| Crystal | Space group | System | Theory | Remark | Result |
|---|---|---|---|---|---|
| bond-breaking step that turns adsorbed CHC(O)CHCC into adsorbed CHCCHCC plus oxygen adatom on Al/Ru-terminated RuAl(110) | - | - | RPBE//rev-vdW-DF2 | not checked against measurements | Δ_rE for separately adsorbed species -0.88 eV |
| antipolar o-Hf0.5Zr0.5O2 (Pbca) with 6.25% Sr cation substitution compensated by 3.12% vacancies on the O sublattice | - | epitaxially strained to the (001) plane of the polar phase at +2% biaxial strain, in its own lowest-energy orientation, single Hf15Zr15Sr2O62 SQS | r2SCAN+rVV10 | - | volume per cation site 34.28 Å^3; mean biaxial stress (tension positive) 5.1 GPa |
| aqueous cleavage of the Ge-Ge bond of GeH2-Ge on an edge of a ten-atom cage cut from germanium and capped with H, as on a (100) face (a cluster model of germanium) by F⁻ | - | explicit solvation by 3 extra waters, 1 molar etchant, direct channel, not via an adduct | ωB97M-V/C-PCM//B3LYP-D4 | this method missed its lab check; ωB97M-V's barriers for Ge and SiGe are far above those from measured etch rates | largest free energy barrier at 25 °C measured from the reactants or any preceding minimum 150.9 kJ/mol; common logarithm of the transition-state theory (TST) rate per bond per second in 1 molar etchant at 25 °C -13.6 |
| a single Zn adatom on bare β-Si3N4(0001) | - | - | PBEsol | the same calculation in r2SCAN+rVV10 missed its lab check on metal adatoms; the adatom is metastable, as it's lower once it enters or rearranges the surface; it lies within the top layers, so is no ordinary adatom; the surface is metastable, as it has a lower form | adatom binding energy relative to the free atom (negative = bound) -2.112 eV |
| reaction WO2Cl2 + CH3C(O)OH → WO2(CH3C(O)O)Cl + HCl in the gas phase | - | - | ωB97X-D3(BJ) | - | distance between the W and Cl atoms of the reacting bond in the first reactant 2.25 Å; W–Cl Mayer bond order in the first reactant (reacting bond) 1.09; q(W) (Hirshfeld, reactant 1) 0.78 e; d(H–O) of the reacting bond in the second reactant 0.97 Å; H–O Mayer bond order in the second reactant (reacting bond) 0.95 |
| rutile TiO2 | - | Co substituting for Ti (CoTi), charge -1, spin 2, about D2h symmetry, nucleus: O with 2 Ti at 1.90 Å and 1 Co at 2.01 Å, 2.01 Å from the atom with the most spin, mean of 4 alike | DD-PBE0 on HSE06 geometries | the ground state is unsure | isotropic hyperfine parameter a for ¹⁷O -12.8 MHz; anisotropic part b of the ¹⁷O hyperfine interaction (A∥ = a_iso + 2b) -3.11 MHz; e²qQ/h for ¹⁷O -1.81 MHz; net unpaired spin inside the atomic Voronoi polyhedron 0.115 electrons |
| hafnon (HfSiO4) | - | P substituting for Si adjacent to Al substituting for Si (PSi–AlSi), +1 charge state, S = 1/2, symmetry close to Cs | HSE06 | - | total spin population on the Al atoms -0.01 electrons; total spin population on the Hf atoms -0.02 electrons; total spin population on the O atoms 1.03 electrons; total spin population on the P atoms 0.00 electrons; total spin population on the Si atoms 0.00 electrons |
| the reaction CH3CH2CH2* → CH3CHCH2* + H* on Ir(100) | - | - | rev-vdW-DF2 | - | breaking C-H bond distance at the TS 1.47 Å; absolute value of the transition-state imaginary frequency, frozen slab 772 cm⁻¹; transition-state net Bader charge of the adsorbate 0.00 e; ZPE difference between transition state and initial state -0.11 eV |
| vapor-phase conversion of TiHBr3 and SiH4 into TiH2Br2 and SiH3Br by exchange of ligands | - | - | r2SCAN-D4//ωB97X-D3(BJ) | not checked against measurements; the saddle lies below the separated products | Δ‡H at 298 K (singlet PES, referenced to separated reactants) 88.1 kJ/mol |
| the reaction NH3* + F* → NH2* + HF* on Al/Cu-terminated θ-CuAl2(101) | - | - | rev-vdW-DF2 | - | breaking N-H bond distance at the TS 1.83 Å; d(H–F) at the transition state for the incipient bond 0.97 Å; absolute value of the transition-state imaginary frequency, frozen slab 61 cm⁻¹; transition-state net Bader charge of the adsorbate -0.82 e; ZPE difference between transition state and initial state -0.07 eV |
| ordered Hf0.5Zr0.5O2 | Pc, no. 7 | Sc substituting for Hf adjacent to La substituting for Hf (ScHf–LaHf), polar orthorhombic phase, Hf and Zr in alternate (001) planes, charge -1, spin 1/2, about C1 symmetry, nucleus: Zr with 7 O at 2.03 to 2.30 Å, 3.96 Å from the atom with the most spin | r2SCAN on HSE06 geometries | this charge is never the stable one | quadrupolar coupling constant of ⁹¹Zr 23.4 MHz; net unpaired spin inside the atomic Voronoi polyhedron 0.009 electrons |
| short-circuited TiN(111)/ZrO2(001)/TiN(111) capacitor with a polar Pca2_1 film and Ti-terminated electrodes | - | 8 cation planes thick, rock-salt TiN strained to fit the film, abrupt single-domain model, polarization counted from cubic fluorite, with 1/2 O added for each outermost cation at its top interface, polarized away from the top interface | r2SCAN+rVV10 | not checked against measurements; a band edge is near the Fermi level in r2SCAN+rVV10, so carriers may spill into the film | normalized out-of-plane polarization P/P_bulk in the middle of the film 93 % |
| supported Mn_3 cluster on 1L PtSe2 (1T polytype) | - | lowest-energy geometry found, no chemical reaction with the support | r2SCAN+rVV10 | this method missed its lab check; rests on an intact structure that is metastable against reacting with the surface; a lower structure may have been missed; the flat form may be barely stable, or a saddle; the flat form isn't level | energy gain per atom on clustering of isolated adatoms (positive if clustering is favourable) 0.04 eV; single-atom removal energy, referenced to an isolated adatom on the surface -0.82 eV; per-atom atomisation energy of the adsorbed cluster into gas-phase atoms, leaving the clean slab 1.74 eV |
| Cl-covered Ge(110) | - | reaction Ge2H6(g) + Cl* → GeH3* + GeH3Cl(g) (exchange with a surface group; the two bonds swap partners) at a surface Ge atom, 1.36 nm² cell | HSE06-D3(BJ)//r2SCAN+rVV10 | not checked against measurements; includes the strain of a crowded layer | E_ads before reaction (negative = bound) -0.32 eV; ΔE_rxn from the separated reactants to the separated products, at the most favourable site found -0.44 eV |
| GaAs | - | H at an interstitial site adjacent to Sn substituting for Ga (H_i–Sn_Ga), charge +1, spin 1/2, about C3v symmetry, nucleus: Ga with 4 As at 2.45 to 2.47 Å, 6.91 Å from the atom with the most spin, mean of 3 alike | DD-PBE0 on HSE06 geometries | this charge is never the stable one; the isotropic part lacks core polarization | isotropic hyperfine parameter a(⁶⁹Ga) 13.3 MHz; b(⁶⁹Ga) (axial hf term, A∥ = a + 2b) 0.53 MHz |
| thermal ALD of ZrSi2 on Si-terminated ZrSi2(021) (axes c < a < b) from Zr(CH3O)(MeCp)2(CH3), then SiH3Cl | - | doses: 10 Pa for 2 s then 100 Pa for 10 s, with 5 s purges | a mean-field microkinetic model on r2SCAN+rVV10//rev-vdW-DF2 (worse than guessing on published processes) | this model missed its lab check; the model has no sink for the precursor's carbon, so any that stays limits growth; no growth of ZrSi2, with solid SiC favoured; that may be false, as this functional puts deposition too far uphill; not yet steady | net growth per cycle (GPC) of Si at 100 °C 0.00 atoms/nm²; net growth per cycle (GPC) of Zr at 100 °C 0.00 atoms/nm² |
| H-decorated O vacancy near the interface of amorphous SiO2 on amorphous InGaZnO4 | - | depth in a-SiO2 = 5.6 Å, relative to interface 2 | HISS | one site in one model; a metastable level in HSE06; the passivant doesn't stay bonded at the defect; its depth differs with its charge; the same calculation in HSE06 missed its lab check | E_t − E_v (+3/+2), a-InGaZnO4 2.77 eV; E_t − E_v (+2/+1), a-InGaZnO4 2.18 eV |
| monoclinic HfO2 | P21/c, no. 14 | Zr substituting for Hf adjacent to La substituting for Hf (ZrHf–LaHf), M_tot = 1 μ_B at q = 0, M_tot = 0 μ_B at q = -1 | DD-r2SCAN + one-dimensional multiphonon theory with HSE06 coupling | the host also self-traps holes; from an extrapolated curve; near or past the s-wave limit, so it only shows fast capture; such values missed their lab check badly, and real capture can be far faster | direct multiphonon hole capture cross-section at room temperature, charge state -1 1.5e-13 cm² |
| monoclinic gallium oxide | - | substitutional Tc on the Ga site, charge +1, spin 3/2, on the Ga site with 6 O at a mean 2.00 Å, about Cs symmetry, nucleus: Ga with 4 O at 1.82 to 1.86 Å, 3.38 Å from the atom with the most spin, mean of 2 alike, the lower in isotropic coupling's size of 2 such | PBEsol on HSE06 geometries | - | ⁶⁹Ga quadrupole coupling constant -20.2 MHz; net unpaired spin inside the atomic Voronoi polyhedron 0.006 electrons |
| Si(001)-(2×1) slab with the remaining surface sites passivated by hydrogen | - | band of the antisymmetric Ge-H stretch of GeH2 bonded to Ge and Si (one mode per cell) at the reacting site after the step Ge2H6(g) → Ge2H5* + H* (at the two atoms of one dimer (bare Si and bare Si)), cell area 2.4 nm² | PBEsol | the product may have lower forms | d_avg of the bonds involved in the stretching mode 1.540 Å |
| crystalline GaAlAs2 (P-4m2) with 3.4×10²⁰ cm⁻³ of O impurities at 1.56% As-site occupancy | - | ordered alloy, periodic array of neutral dopants, at the undoped r2SCAN lattice, site symmetry mm2, no spin-orbit coupling | r²SCAN | not checked against measurements; another form is close in energy, and other methods may prefer it | computed band-centre energy of the second-lowest majority-spin gap-state band, referenced to the VBM 1.43 eV; computed bottom of the second majority-spin impurity band from the bottom of the gap, above the valence-band edge 1.32 eV; computed top of the second-lowest majority-spin impurity band in the gap above the valence band edge 1.62 eV; filled fraction of the second-lowest in-gap impurity band (majority spin) 0.0 %; O projection of the second majority-spin impurity band up from the bottom of the gap 4 %; weight of the second-lowest majority-spin in-gap impurity band on the atoms neighboring O 45 % |
| NbN | P-6m2 | Na on Nb's site, rich limits set by the pure elements or spontaneous vacancies, ignoring other compounds | optB86b-vdW on r2SCAN geometries | not checked against measurements; a structure wasn't relaxed in its final electronic state | heat of solution of bulk sodium at the Nb-rich limit 3.71 eV; heat of solution of bulk sodium at the N-rich limit 1.04 eV |
| alpha-Al2O3 | R-3c, no. 167 | Co substituting for Al (CoAl), charge -1, spin 3/2, about C3 symmetry, nucleus: Co with 6 O at 1.97 to 2.14 Å, part of the defect and with the most spin | r2SCAN on HSE06 geometries | - | net unpaired spin inside the atomic Voronoi polyhedron 2.653 electrons |
| antipolar o-Hf0.5Zr0.5O2 (Pbca) with 6.25% K cation substitution compensated by 4.69% vacancies on the O sublattice | - | 0 GPa, Hf15Zr15K2O61 quasirandom supercell, single configuration | HSE06 on r2SCAN+rVV10 geometries | not checked against measurements; a more distorted form of the stress-free polar phase is lower | energy above the polar orthorhombic phase (Pca2_1) -23.4 meV per formula unit |